crystal	system	functional	remark	thermochemical threshold energy at 0 K [eV]
gas-phase dissociative ionization e⁻ + Sn(OH)(dmamp) → Sn(dmamp)⁺ + OH + 2 e⁻	dmamp: 1-dimethylamino-2-methyl-2-propoxo	PBE0-D3(BJ)//ωB97X-D3(BJ)	not checked against measurements	9.35
gas-phase ion-pair formation e⁻ + AlMe2(OSiH3) → AlMe2⁺ + SiH3O⁻ + e⁻	-	B2GP-PLYP-D3(BJ)//ωB97X-D3(BJ)	not checked against measurements	8.86
gas-phase dissociative ionization e⁻ + PHMe → PH⁺ + CH3 + 2 e⁻	-	CCSD(T)//ωB97X-D3(BJ)	not checked against measurements	12.92
the gas-phase dissociative electron attachment e⁻ + NbF5(OH2) → NbF4(OH2) + F⁻	-	PBE0-D3(BJ)//ωB97X-D3(BJ)	not checked against measurements	2.02
gas-phase negative ion formation via e⁻ + As(O)H$_2$ → As(O)H⁻ + H	-	B2GP-PLYP-D3(BJ)//ωB97X-D3(BJ)	not checked against measurements	0.15
gas-phase dissociative ionization e⁻ + Si(NEt2)(OMe)3 → Si(NEt2)(OMe)2⁺ + OCH3 + 2 e⁻	-	ωB97M-V//ωB97X-D3(BJ)	not checked against measurements	10.69
gas-phase electron-impact dissociative ionization SiF(NH$_2$)$_3$ + e⁻ → NH$_2$⁺ + SiF(NH$_2$)$_2$ + 2e⁻	-	CCSD(T)//ωB97X-D3(BJ)	not checked against measurements	16.05
gas-phase dissociative ionization e⁻ + Zr(SiH3)(OMe)3 → Zr(OMe)3 + SiH3⁺ + 2 e⁻	-	ωB97M-V//ωB97X-D3(BJ)	not checked against measurements	10.66
the gas-phase dissociative electron attachment e⁻ + TiH2 → TiH + H⁻	-	B2GP-PLYP-D3(BJ)//ωB97X-D3(BJ)	not checked against measurements	2.14
the gas-phase dissociative ionization e⁻ + SiH(OEt) → SiH + OEt⁺ (rearranged) + 2 e⁻	-	r2SCAN-D4//ωB97X-D3(BJ)	not checked against measurements	10.83
the gas-phase dissociative ionization e⁻ + Hdmae → NMe2 + CH2CH2OH⁺ (rearranged) + 2 e⁻	parent molecule: 2-dimethylaminoethanol	PBE0-D3(BJ)//ωB97X-D3(BJ)	-	9.65
gas-phase dissociative ionization e⁻ + ZnH(NEt2) → ZnH + NEt2⁺ (rearranged) + 2 e⁻	-	B2GP-PLYP-D3(BJ)//ωB97X-D3(BJ)	not checked against measurements	8.17
gas-phase dissociative ionization e⁻ + InH(OEt) → InH + OEt⁺ (rearranged) + 2 e⁻	-	r2SCAN-D4//ωB97X-D3(BJ)	not checked against measurements	8.31
gas-phase dissociative ionization e⁻ + CF3C≡CH → CF3CC⁺ (rearranged) + H + 2 e⁻	parent molecule: 3,3,3-trifluoropropyne	CCSD(T)//ωB97X-D3(BJ)	-	15.90
dissociative electron attachment to gas-phase GeF(OH) yielding F⁻ and Ge(OH)	-	ωB97M-V//ωB97X-D3(BJ)	not checked against measurements	2.34
gas-phase dissociative electron attachment e⁻ + AlMe2(NMe2) → AlMe(NMe2)⁻ + CH3	-	r2SCAN-D4//ωB97X-D3(BJ)	not checked against measurements	2.43